{"formula": "wurtzite GaN", "case": "Li substitutional on Ga next to a Sc substitutional on Ga, charge 0, spin 1, about Cs symmetry, nucleus: Ga with 4 N at 1.89 to 1.97 Å, 3.29 Å from the atom with the most spin, mean of 2 alike", "xc": "HSE06", "⁶⁹Ga quadrupole coupling constant [MHz]": -14.6, "ηQ": 0.52, "local spin population from Voronoi analysis [electrons]": -0.001, "atomic s spin population ρs (PAW sphere) [electrons]": -0.001, "p-projected spin magnetization within the atom's PAW sphere [electrons]": -0.001, "Nd↑ − Nd↓ in the atom's PAW sphere [electrons]": 0.001}
{"formula": "β-Ga₂O₃", "sg": "C2/m", "case": "Be substitutional on Ga next to a vacancy on the O sublattice, charge 0, spin 1/2, on the Ga site with 4 O at a mean 1.84 Å and the O site with 3 Ga at a mean 1.91 Å, about Cs symmetry, nucleus: Ga with 6 O at 1.93 to 2.12 Å, 3.08 Å from the atom with the most spin, mean of 2 alike", "xc": "PBEsol on HSE06 geometries", "remark": "this charge is never the stable one", "⁶⁹Ga quadrupole coupling constant [MHz]": 11.4, "local spin population from Voronoi analysis [electrons]": 0.005}